Within optB88-vdW, cubic NaI in #225 is found to have a Γ-point TO mode frequency of 119 cm^-1. Experiment gives it a zone-centre TO phonon of 115.7 cm⁻¹ (300 K).